Computed values

| crystal | symmetry | theory | result |
|---|---|---|---|
| B2 ScCu | - | r²SCAN | density of states within about 0.4 eV of the Fermi level 0.677 states/eV per atom |
| CaPd2P2 | Fmmm | PBEsol | density of states within about 0.4 eV of the Fermi level 0.375 states/eV per atom; shear modulus (Hill average) 53.19 GPa; Young's modulus (Hill average) 140.1 GPa; highest zone-centre vibration of the computed cell 447.4 cm⁻¹; Poisson's ratio (Hill average) 0.317; longitudinal speed of sound in a polycrystal 5.563 km/s |